First-principles data

1. CsRbLi4Bi2 (Pmm2): DFT-LDA (remark: doubtful) hole mass (harmonic mean over directions) 0.178 m_e
2. Sn2PtSe6 (P-31m): r²SCAN+rVV10 hole mass (harmonic mean over directions) 0.377 m_e
3. Ba3PtO4 (I4/mmm): GAM (remark: doubtful) hole mass (harmonic mean over directions) 3.030 m_e
4. Cs2Ca2SbBi (P4mm): PBEsol+D3(BJ) (remark: doubtful) hole mass (harmonic mean over directions) 2.768 m_e
5. SrLa2ZrO6 (R3): mBEEF hole mass (harmonic mean over directions) 2.269 m_e
6. LuNbS4 (P2/c): GGA-PBEsol hole mass (harmonic mean over directions) 0.371 m_e, shear modulus (Hill average) 26.94 GPa, Young's modulus (Hill average) 72.71 GPa, Poisson's ratio (Hill average) 0.349, longitudinal speed of sound in a polycrystal 4.649 km/s
7. MgHgZnS3 (P3m1): r2SCAN meta-GGA hole mass (harmonic mean over directions) 0.446 m_e
8. SrGeBr6 (Fm-3m): r2SCAN meta-GGA (remark: doubtful) hole mass (harmonic mean over directions) 1.655 m_e